Fe4Ir (space group I4/m), -2.4% biaxial strain in the (100) plane / PBEsol / cell volume per atom 12 A^3/atom